As measured, bulk AuSn2 (Pbca) has a band gap of 0 eV (a metal, no gap). WC gives the AuSn₂ (111) surface (Fm-3m, No. 225) (t_film = 3.9 Å) a computed band-gap energy of 0.0 eV.
DFT-PBEsol predicts that the MoPb₂ (0001) surface (P6₂22, No. 180) (t_film = 12.6 Å) (remark: doubtful: the cell's symmetry or starting geometry may have kept it from a lower structure) has a nearest-neighbor distance averaged over all atoms of 2.851 Å, a vertical distance between the film's topmost and bottommost nuclei of 10.52 Å and a separation of the closest pair of atoms of 2.701 Å.
DFT-PBEsol predicts that the D019 Ti₃Sn (0001) surface (t_film = 4.7 Å) has a γ_surf of 1.7 J m-2.
DFT-PBEsol gives a substitutional Al impurity at the Si site in willemite-II Si₃N₄ (site fraction 1/12) a lattice parameter a of 6.489 Å, an average distance from the impurity site to the 4 nearest atoms of 1.859 Å and a volumetric strain based on volume per atom of 1.508 %.